Calculated properties

gaseous 4-ClC6H4NH2, name: 4-chloroaniline; binary-encounter-Bethe (BEB) theory on G0W0 levels//ωB97X-D3(BJ) (remark: not checked against measurements); ionization rate constant Kiz for Maxwellian electrons at Te = 2 eV: 7.8e-16 m³/s; ionization rate constant Kiz for Maxwellian electrons at Te = 3 eV: 5.2e-15 m³/s; ionization rate constant Kiz for Maxwellian electrons at Te = 5 eV: 3e-14 m³/s; ionization rate constant Kiz for Maxwellian electrons at Te = 10 eV: 1.4e-13 m³/s
layered hexagonal (held flat) Al0.75Sc0.25N with Hf on 4.17% of the cation sites and C on 4.17% of the anion sites, stress-free, one quasi-random Al34Sc12Hf2C2N46 cell; HSE06 on r²SCAN+rVV10 geometries (remark: this method missed its lab check); calculated electronic band gap (counting any defect levels): 2.53 eV
antiferrodistortive O₃SrTi, Al-on-Ti substitution (Al_Ti), net spin moment: 2 μB for charge +1, 1 μB for charge 0; HISS + one-dimensional multiphonon theory with HSE06 coupling (remark: one charge is never the lowest (negative U); depends on the cell's size; may include a distortion of the host itself; from an extrapolated curve; other routes probably dominate; such values missed their lab check badly, and real capture can be far faster); direct multiphonon electron capture cross-section at room temperature, charge state +1: 1.1e-22 cm²
outward migration of F at the CsCl-structured RuSi(110) surface with mixed Ru/Si termination, the most weakly bound atom of an adsorbed layer of 5.5 F atoms/nm² (4 per cell), with the others left on the surface, from its most stable site 2.15 to 4.3 Å deep to that on the surface; BEEF-vdW on rescaled rev-vdW-DF2 geometries (remark: not checked against measurements; a host atom moved far off its site; metastable, as a structure with a displaced host atom lies lower; a lower route may have been missed; the saddle leads to a state with a displaced host atom; the saddle leads to a state with another adatom moved; not the effective barrier, as the route passes a lower minimum that would trap the atom); ETS − EIS without zero-point energy: 0.27 eV
(101)-oriented alpha-cristobalite SiO₂ with a silanol number of 4.9 OH/nm2 (all single silanols), reaction O-SiCl3* + H2O + pyridine → O-SiCl2(OH)* + pyridine·HCl (co-reactant's ligand exchange; following O-H* + SiCl4 → O-SiCl3* + HCl; the grafted Si is bonded to one O of the surface), simulation cell of area 1.63 nm²; r²SCAN+rVV10 (remark: the saddle covers only a later part of the step); vibrational zero-point contribution to the energy barrier from the adsorbed state: 0.01 eV; zero-point energy of the transition state relative to that of the isolated reactants: 0.17 eV
N on O's site with added H near the interface of amorphous HfO2 on amorphous InGaZn4O7, 6.7 Å into the amorphous InGaZn4O7 from interface 1; HSE06 hybrid DFT (remark: one site in one model; shallow levels aren't counted; the passivant doesn't stay bonded at the defect; includes a wider rearrangement of the stack; a more oxidized form may be more stable; its depth differs with its charge); equilibrium charge state for EF = E_VBM of a-InGaZn₄O₇: 6 e
Sn–N bond scission by H₃PO₄(aq) in the SnF₃-NHSn(OH)₃ cluster model of an oxidized Sn nitride surface, extra explicit waters: 3, etchant: 1 M, path: new group binds to the metal first; ωB97M-V/SMD//B3LYP-D4 (remark: this method missed its lab check; the metal has fewer neighbors than in many solids, so may react far more easily than its film; the metal may hold too few waters; ωB97M-V's barriers on metals are below measured ones; forms with a further bridge, which can be much lower, were left out); effective activation Gibbs energy at 25 °C (maximum rise above the lowest preceding minimum, reactants included): 87.4 kJ mol⁻¹; log10 of the Eyring rate constant per bond (s⁻¹) at 25 °C and 1 M etchant: -2.5
silicon monovacancy near the interface of Si₂N₂O with the (001) face of silicon, depth 3.5 Å in Si (interface 2), site coordinated by 4 Si; TASK (remark: one site in one model; one charge is only metastable; includes a wider rearrangement of the stack; its rebonding leaves an atom further out short of a bond; the same calculation in HSE06 missed its lab check); ε(+2/+1) − E_VBM, Si: -0.61 eV
alpha-GaN, defect pair of a Cd-on-Ga substitution and an Al-on-Ga substitution (Cd_Ga–Al_Ga), charge 0, spin 1/2, about Cs symmetry, nucleus: Cd with 4 N at 2.14 to 2.26 Å, part of the defect, 2.26 Å from the atom with the most spin; r²SCAN on HSE06 geometries (remark: the isotropic part lacks core polarization); A_iso(¹¹¹Cd): 262 MHz; b(¹¹¹Cd) [A∥ = a + 2b]: -33.9 MHz
cubic AlRu [Pm-3m, cubic], pair of substitutional copper (replacing ruthenium) and interstitial carbon atoms, CsCl prototype, 108-site supercell, pair distance 2.25 Å, 4 common host neighbours, C coordinated by 2 Al and 3 Ru; PBEsol on rescaled r²SCAN geometries (remark: not checked against measurements); binding energy (positive for attraction): -0.396 eV
SiO2 on 4H-SiC(1-100), C atom (bonded to 4 Si at 1.84 to 1.89 Å; 1.9 Å from the defect's centre; 0.3 Å into the 4H-SiC from the interface) at a Si dangling bond (backed by three C) (charge 0; spin moment 1 μB; 0.3 Å into the 4H-SiC from the interface) in a stack; r²SCAN ΔSCF on HSE06 geometries (remark: atoms' shifts narrowly missed their lab check; one small model of the interface; the mean of any spin-split line); EB(C 1s, with defect) − EB(C 1s, same atom without defect): 0.01 eV
4H-SiC [P63mc], B on C's site next to Be on Si's site, 4H polytype, charge 0, spin 1/2, on the hexagonal site of Si and the quasi-cubic site of C, about Cs symmetry, nucleus: Si with 3 C at 1.87 to 1.90 Å and 1 B at 1.93 Å, 1.93 Å from the atom with the most spin; DD-PBE0 on HSE06 geometries (remark: this charge is never the stable one; probably depends on the cell's size); spin density integrated over the atom's Voronoi cell: 0.001 electrons
zinc-blende InP [F-43m], interstitial C, charge +2; HSE06 hybrid DFT (remark: from a small supercell, whose images affect the defect strongly); on-site IFC of C (softest axis): 1.9 eV/Å²; on-site IFC of C (intermediate axis): 1.9 eV/Å²; maximum principal value of the onsite force-constant tensor Φii of the carbon atom: 56.7 eV/Å²
atomic N adsorbed on amorphous Si2N2O with 1.7 NH2, 3.4 OH and 3.4 NH per nm², coverage 0.85 per nm²; HSE06-D3//r²SCAN+rVV10 (remark: not checked against measurements; one small patch, and a learned potential made the glass; the surface is metastable, as it has a lower form; a bond of the surface opens); adsorption energy (negative if bound): -2.80 eV; binding energy relative to ½ N₂ (negative = more stable than ½ N₂): 2.10 eV
hydrogenation of the surface acac ligand to Hacac* by NH₃*, leaving NH₂*, on Ir(100), Hacac: acetylacetone (enol), acac: acetylacetonate; RPBE//rev-vdW-DF2 (remark: not checked against measurements); reaction energy with each species adsorbed separately: -0.02 eV
Ru(0001), with a quarter layer of O in hcp hollows (2×2), band of the C-C stretch of CH bonded to two C and Ru (the 3rd highest in wavenumber of 3 such; 3 modes per cell) at the reacting site after the step RuCp2 → C10H9Ru* + H* (RuCp2 dissociates at a C-H bond of a ring), 1.0 nm² cell; rev-vdW-DF2 (remark: such values missed their lab check in r2SCAN+rVV10; the product may have lower forms); harmonic vibrational frequency (intensity-weighted average): 1087 cm⁻¹
As(Ga)3 dangling-bond defect near the GaAs(110)/HfO₂ interface, 1.3 Å into the GaAs from interface 1, the upper (110) face of GaAs against HfO2, total charge +1, reaction: As-H + H in a bond of the channel → bare As + H2; HISS (remark: one path at one site in one model; the bonds that change differ from those named; not checked against measurements); ΔE‡ (forward): 2.31 eV
single O vacancy in the near-interface region of an amorphous SiO₂/(-201)-oriented β-Ga₂O₃ structure, 3.0 Å into β-Ga₂O₃ from interface 2, site bonded to 4 Ga; r2SCAN meta-GGA (remark: one site in one model; the same calculation in HSE06 missed its lab check); disproportionation energy U_eff for 2 D^q → D^(q+1) + D^(q−1), q = 0: 1.56 eV
Ti(OiPr)4 adsorbed on chlorinated monoclinic HfO2(-111), with 2.3 terminal Cl and 6.9 bridging Cl per nm², molecular adsorption, coverage 0.57 nm⁻²; rev-vdW-DF2//r²SCAN+rVV10 (remark: not checked against measurements); adsorption energy (negative if bound): -0.85 eV
hydroxyl-terminated α-Al₂O₃(0001) (15.3 μ-OH/nm²), band of the bend of OH bonded to two Al (the highest in wavenumber of 4 such; 4 modes per cell) at the reacting site after the step O-H* + MoF6 → O-MoF5* + HF, simulation cell of 1.4 nm²; DFT (PBEsol) (remark: such values missed their lab check in r2SCAN+rVV10; the product may have lower forms); harmonic vibrational frequency (intensity-weighted average): 943 cm⁻¹
the aqueous cleavage of the Si-N bond of Si(OH)F2-NHSiH3 (a cluster model of silicon nitride) by F⁻ with NH4⁺, 3 further explicit waters, etchant at 1 mol/L, its parts already together, associative path; LC-ωPBE-D3(BJ)/SMD//B3LYP-D4 (remark: this method missed its lab check; the change with temperature is unreliable; ωB97M-V's Si-N barriers are far below those from measured etch rates); log10 of the pseudo-first-order Eyring rate constant per bond in s⁻¹ at 80 °C and 1 mol/L preassociated etchant: 6.3
amorphous In-Ga-Zn oxide (In:Ga:Zn = 4:2:3), Zn atom (bonded to 4 O; 3.62 Å from the defect) at an O vacancy holding one H (charge -1; as H on metal; the missing O was bonded to 2 In and 1 Ga; nearest metals In at 1.8 Å, In at 1.8 Å, Ga at 2.1 Å, In at 3.1 Å and Ga at 3.2 Å); r2SCAN meta-GGA (remark: not checked against measurements; a learned potential made the glass; it may ionize in a larger cell; metals trap two of the electrons, and in HSE06 such forms are almost never as stable as charge +1; without the cell's charged background, about 0.2 eV higher per unit of positive charge; with the core hole its sign may differ); initial-state Zn 1s binding energy relative to the average for zinc in the defect-free film: -0.28 eV; initial-state chemical shift of the Zn 1s XPS binding energy from the same atom's defect-free value: -0.11 eV
substitutional Cu on Si sites at the (111) twin boundary of MnP-type NiSi, Γ = 1/1.14 atoms/nm²; r2SCAN meta-GGA (remark: not checked against measurements; the cut leaves faces that lie above the crystal's plain ones); free-surface minus interface segregation energy per solute atom (Rice-Wang, negative = embrittling), with the solute at its as-cleaved surface site: -0.14 eV; change in work of separation per unit area (solute left in its as-cleaved position): -0.02 J m-2; surface segregation energy from a substitutional site in bulk NiSi, solute left at its as-cleaved site (negative if bound): -0.06 eV
fcc Cu, Σ5 (310)[001] symmetric tilt GB, tension normal to the boundary at 0 K, lateral lattice fixed, 40-site bicrystal, minimum width 3.6 Å, boundary spacing 12 Å, 520 eV cutoff; DFT (PBEsol) (remark: not checked against measurements; usually a few % past an instability); ideal strength in tension, taken as the highest normal stress: 18.5 GPa
non-crystalline Ga-Zn oxide of metal composition Ga:Zn = 1:5, O atom (neighbours Zn at 1.96 Å (which has 4 O), Zn at 1.97 Å (4 O), Zn at 1.97 Å (4 O), Zn at 2.00 Å (4 O)), quench 7, defect-free, rearranged to lower energy, 1 eV broadening, energies calibrated to expt. ZnO peak; r²SCAN with half a core hole (remark: not checked against measurements; a learned potential made the glass); oxygen K-edge photoabsorption cross section at peak 1 of 3: 0.99 Mb; σ_peak (O K-edge, 2nd of 3 peaks): 1.15 Mb; σ_peak (O K-edge XAS, peak 3 of 3): 0.74 Mb
AlN in the NaCl (B1) structure containing 6.25% magnesium and 2.08% tungsten on the metal sites, zero external stress, random alloy modelled by one Al₄₄Mg₃WN₄₈ SQS; HSE06 on r²SCAN+rVV10 geometries (remark: the same calculation in r2SCAN+rVV10 missed its lab check); energy referenced to the wurtzite polymorph: 237.9 meV per formula unit
the reaction HCl* → Cl* + H* on Al-terminated NiAl(100); optB88-vdW//rev-vdW-DF2 (remark: the same calculation in rev-vdW-DF2 missed its lab check; probably too high; no saddle, as the path falls straight to the products; a reactant or product has no intact minimum); apparent barrier along the proposed path, referenced to the gas-phase reactant: -0.53 eV
rhombohedral BaO₃Ti [R3m, rhombohedral], B-on-O substitution (B_O); DD-RSH-CAM (remark: not converged with the cell's size); (+4/-2) charge transition level below the CBM: 0.75 eV
pristine (10-10)-oriented slab of wurtzite-phase ZnO, surface Zn atom (bonded to 3 O, and to Cl of the adsorbate; 0.1 Å above the adsorbate-free surface's top heavy atom; one of 3 alike) beside the adsorbed product of the step TiCl3* → TiCl2* + Cl* (earlier: TiCl4 dissociates at its bond to Cl), coverage = 0.75/nm2; r²SCAN+rVV10 (remark: the product may have lower forms); minimum bond distance r_min(Zn–O): 1.87 Å; longest Zn–O bond length: 2.12 Å; Zn(surface)-Cl(adsorbate) bond distance: 2.34 Å
clean anatase TiO₂(101), reaction TiCl4 → TiCl3* + Cl* (dissociative adsorption), simulation cell of area 1.16 nm²; HSE06-D3(BJ)//r²SCAN+rVV10; calculated gap between the highest occupied and lowest unoccupied levels of the unreacted thin slab (surface states included): 4.04 eV; top of the slab's occupied states referenced to vacuum before the step: -8.58 eV; energy of the slab's lowest unoccupied state relative to the vacuum level before reaction: -4.54 eV; calculated E_LUMO − E_HOMO of the thin slab in the TS configuration (surface states counted): 3.55 eV; calculated E_gap (thin slab, incl. surface states, products adsorbed): 3.49 eV
hydrogen interstitial close to the amorphous HfO₂/amorphous In₂O₃ interface, on the a-In₂O₃ side, 4.9 Å from interface 1, bonds: 1 O at charge +1, 1 In at charge -1, Fermi level at the valence band maximum of a-In₂O₃, chemical potential from H₂ molecules; HSE06 hybrid DFT (remark: one site in one model; not checked against measurements); E_f (q = +1): -3.60 eV; E_f (q = -1): 4.18 eV
zinc blende GaP [F-43m, cubic], Cr at an interstitial site (Crᵢ), in the lowest-energy configuration along its migration path; DFT (PBEsol) (remark: not checked against measurements); ΔV_rel (q = +1, EF = EV): 10.5 Å^3; trace of the relaxation volume tensor for q = +1, EF at the CBM: 7.1 Å^3